{"formula": "amorphous InGaZnO4 of low density (5.53 g/cm³)", "case": "O atom (bonded to 2 In and 1 Ga at 1.89 to 2.16 Å), defect-free, quenched sample 7", "xc": "r²SCAN with semicore states", "remark": "such values missed their lab check; a learned potential made the glass", "nuclear quadrupole coupling constant C_Q of ¹⁷O [MHz]": 5.55}
{"formula": "α-quartz SiO2", "case": "O self-interstitial next to the O self-interstitial, spin-1/2 center with charge -1 and roughly C1 symmetry", "xc": "PBEsol on HSE06 geometries", "net unpaired spin on all oxygen atoms combined [electrons]": 1.00, "net unpaired spin on all silicon atoms combined [electrons]": 0.00}